Formula; Space group; Theory; Remark; Highest phonon wavenumber at q = 0 (without LO–TO splitting) [cm-1]
Ba2ZnAl; R3m; PET-MAD-S 1.6 (machine-learned potential); without LO-TO splitting; 205
Pd4Ni; I4/mmm; SevenNet-0 (machine-learned potential); without LO-TO splitting; 203